First-principles data

Ti2PoO6 [C2] by r2SCANh => computed band gap 3.0 eV
RbAgIn₂Te₄ [C2/c] by HSE06 => computed band gap 1.6 eV
TbInF₄ [Cm] by HSE06 (remark: 4f levels left out) => computed band gap 2.9 eV
TiFeRhAl [P4/nmm] by HSE06 => computed band gap 0.0 eV